Simulation summary

PrNiBi (F-43m) by r2SCAN+rVV10 => formation energy -0.73 eV per atom
ordered Pt4Ga0.5Al0.5Ge3 (Pm, No. 6) by DFT-r2SCAN => formation energy -0.59 eV per atom
Tl2Ag7Zn16Al7Te32 (Cm, No. 8) by HSEsol => formation energy -0.48 eV per atom
CdI2-type hafnium ditelluride by r2SCAN+D4 => formation energy -0.99 eV per atom
V7Ru8Ga7 (Cmmm, No. 65) by DFT (LDA) => formation energy -0.33 eV per atom
NaTa4Ni20Cu4Te4 (I4/mmm, No. 139) by r2SCAN+rVV10 => formation energy -0.25 eV per atom
Y3Cu5 (Cmcm, No. 63) by DFT-r2SCAN => formation energy -0.24 eV per atom
Ca3Ni2O6 (R-3c, No. 167) by r2SCAN+U+rVV10 => formation energy -2.29 eV per atom
Zr19N20 (I4/m, No. 87) by DFT-r2SCAN => formation energy -1.92 eV per atom
SiAs4Se8 (F-43m, No. 216) by r2SCAN+rVV10 => formation energy -0.17 eV per atom
La3AsS3 (R3c, No. 161) by DFT-r2SCAN => formation energy -2.33 eV per atom
Ca2LaTaO6 (R3) by DFT-r2SCAN => formation energy -3.43 eV per atom
ZrPbB (R-3m, No. 166) by DFT-PBEsol => formation energy -0.56 eV per atom
Sc2Hf2CN3 (R-3m, No. 166) by DFT-r2SCAN => formation energy -1.86 eV per atom
Ac8Mg7Ir4 (P-3, No. 147) by r2SCAN+rVV10 => formation energy -0.34 eV per atom
Li2Ir (P-3m1, No. 164) by DFT-r2SCAN => formation energy -0.15 eV per atom